compound & symmetry & system & functional & remark & result \\
\hline
monoclinic ZrO2 & P21/c & Pt-on-Zr substitution, total spin moment of 0 μB in the -2 charge state and 1 μB in the -3 charge state & DFT-HSE06 & one charge is never the lowest (negative U); the host also self-traps holes; such energies were too low in their lab check & E_em^vert (h⁺ capture, initial q = -3) 3.43 eV \\
monoclinic HfO2 & P21/c & W on Hf's site next to a vacancy of O, on the O site with 4 Hf neighbours at a mean 2.20 Å, net spin 2 μB at charge +2 and 1 μB at charge +1, in a metastable form at charge +2 & DFT-r2SCAN & the host also self-traps holes; such energies were too low in their lab check & E_em^vert (h⁺ capture, initial q = +1) 1.30 eV; vertical hole photoionization energy of the defect in charge state +2 3.30 eV \\
3C-SiC & F-43m & B-on-Si substitution, total spin moment of 1 μB in the 0 charge state and 0 μB in the -1 charge state & DFT-HSE06 & such energies were too low in their lab check & vertical transition energy for radiative electron capture, initial charge state 0 0.64 eV; vertical hole photoionization energy of the defect in charge state 0 1.59 eV \\